Simulation summary

At the HSE06 at r2SCAN's lattice level, a defect pair of substitutional C on the O site and substitutional Sr on the Hf site in monoclinic hafnium dioxide in P2_1/c, monoclinic (charge +4, at a 3-fold site of O, C1 symmetry, local vibrational mode: the 2nd highest of 4) (remark: its lab check passed, but had no case like this) shows a vibrational frequency in the harmonic approximation of 1476 cm⁻¹.
At the DFT (PBEsol) level, the band of the scissor of NH2 bonded to two Si (one mode per cell) at the reacting site before the step N-MoCl4* + NH3 → N-MoCl3(NH2)* + HCl (earlier: MoCl5 binds at N-H and loses Cl as HCl; one surface proton had also moved) on β-Si3N4(0001) with 6.0 NH2/nm² and 6.0 NH/nm² (1.5 nm² cell) (remark: such values missed their lab check in r2SCAN+rVV10) shows a vibrational frequency in the harmonic approximation of 1531 cm⁻¹.
According to r2SCAN+rVV10, the band of the bend of NH bonded to N and two Ru (the higher in wavenumber of 2 such; one mode per cell) at the reacting site after the step N2H4 → NHNH2* + H* (N2H4 dissociates at a bond to H) on bare Ru(0001) (1.0 nm² cell) (remark: such values missed their lab check in r2SCAN+rVV10; the product may have lower forms) has a vibrational frequency in the harmonic approximation of 1331 cm⁻¹ and a harmonic band position after H → D exchange of 1037 cm⁻¹.
According to HSE06 at r2SCAN's lattice, a H interstitial in bixbyite indium sesquioxide in Ia-3, cubic (charge +1, C1 symmetry, local vibrational mode: the 2nd highest of 4, a bend or wag of H across its bond to O) has a vibrational frequency in the harmonic approximation of 1036 cm⁻¹.
At the PBEsol at r2SCAN's lattice level, Be on Ga's site next to S on O's site in β-Ga2O3 in C2/m (charge +3, at a 6-fold site of Ga and a 4-fold site of O, C1 but nearly Cs symmetry, local vibrational mode: the highest of 3) (remark: its lab check passed, but had no case like this; the structure may be metastable in r2SCAN) shows a vibrational frequency in the harmonic approximation of 896 cm⁻¹.
At the rev-vdW-DF2 level, the band of the Si-O stretch of OH bonded to Si (mixed with the motion of the slab's own bonds; 4 modes per cell) at the reacting site before the step O-H* + SiMe2(NMe2)2 → O-SiMe(NMe2)2* + CH4 on a-SiO2 (4.1 OH/nm²) (1.5 nm² cell) (remark: such values missed their lab check in r2SCAN+rVV10; one small patch, and a learned potential made the glass) shows an intensity-weighted mean harmonic frequency of 935 cm⁻¹.
According to ωB97X-D3(BJ), gaseous MnH2 (name: manganese dihydride) has a harmonic frequency 1 of 4 (lowest to highest) of 320 cm⁻¹, a harmonic frequency 2 of 4 (lowest to highest) of 320 cm⁻¹, a harmonic frequency 3 of 4 (lowest to highest) of 1612 cm⁻¹ and a harmonic frequency 4 of 4 (lowest to highest) of 1691 cm⁻¹.
At the RPBE at r2SCAN's lattice level, a N interstitial in elemental silicon (charge -1, C2 symmetry, local vibrational mode: the highest of 2, an asymmetric Si-N-Si stretch) shows an ω_harm (64-site cell, 1 k-point) of 1123 cm⁻¹.